First-principles data

* a single Rh adatom on Hf(0001): DFT (PBEsol) shortest adatom–Hf bond length at the saddle point of the hop with the lowest activation energy 2.49 Å, adatom height at the transition state of the easiest hop, relative to the clean surface's outermost atom 1.78 Å, magnitude of the adatom's Hirshfeld spin moment at the transition state of the lowest-barrier hop 0.00 Bohr magnetons